VNbCN (space group I41md) | SevenNet-l3i5 (machine-learned potential) | second-order elastic constant C44 71.53 GPa | Poisson's ratio (Voigt–Reuss–Hill average) 0.324 | longitudinal wave speed c_L in a polycrystal 7.873 km/s | isotropic aggregate V_S 4.015 km/s | Debye temperature from elastic constants 616.8 K
TiW2O8 (space group C2/m) | DFT-LDA | hole conductivity effective mass (directional harmonic mean) 1.611 m_e